{"compound": "Pt₂GeSi", "space_group": "Pmma, no. 51", "system": "(001) in-plane biaxial strain of -2%", "method": "r²SCAN", "remark": "doubtful", "E(ε) − E(0) [meV/atom]": 10.03}
{"compound": "Hf3Zr2CN4", "space_group": "R3m", "system": "+2% biaxial strain in the (10-10) plane", "method": "GGA-PBEsol", "density of states within about 0.2 eV of the Fermi energy [states/eV per atom]": 0.305, "E(ε) − E(0) [meV/atom]": 14.28, "half-trace of the in-plane stress tensor (compression negative) [GPa]": 9.784}
{"compound": "PbCaTi₂O₆", "space_group": "P4/mmm, no. 123", "system": "at 3 GPa", "method": "GGA-PBE", "mean atomic volume [Å³/atom]": 11.9}
{"compound": "Hg5SeTe4", "space_group": "I4/mmm", "method": "GGA-PBEsol", "density of states within about 0.2 eV of the Fermi energy [states/eV per atom]": 0.532}
{"compound": "Ga₂AlAs₃", "space_group": "P3m1, no. 156", "method": "GGA-PBEsol", "computed direct band gap [eV]": 0.715}
{"compound": "SnSi₄C₅", "space_group": "R3m, no. 160", "method": "PET-OMat-S (machine-learned potential)", "mean atomic volume [Å³/atom]": 11.6}
{"compound": "NiRu₂", "space_group": "P-3m1, no. 164", "method": "DFT-LDA", "remark": "without LO-TO splitting", "ω_max(Γ) [1/cm]": 266}
{"compound": "HfWO5", "space_group": "Cm", "method": "PET-OMAD-S (machine-learned potential)", "remark": "without LO-TO splitting", "ω_max(Γ) [1/cm]": 898}